HSE06 hybrid DFT predicts that the complex formed by a N interstitial and a B-for-Al substitution in AlN (aluminum nitride) (charge +2, spin 1/2, about Cs symmetry, nucleus: N with 1 N at 1.40 Å and 3 Al at 1.90 to 2.09 Å, 1.4 Å from the atom with the most spin) has an isotropic ¹⁴N hfcc of 1.97 MHz, a ¹⁴N anisotropic hyperfine constant b (A∥ = a + 2b) of 8.09 MHz, an e²Qq/h (¹⁴N) of 5.28 MHz, a quadrupolar asymmetry parameter ηQ of 0.33, a local spin population from Voronoi analysis of 0.140 electrons and a PAW-sphere s spin population of the atom of 0.002 electrons.